First-principles data

| formula | space group | case | theory | net spin moment [μ_B/atom] |
|---|---|---|---|---|
| (010) TiVO4 surface | Cmmm, no. 65 | 9.9 Å thick film | DFT-PBE | 0.17 |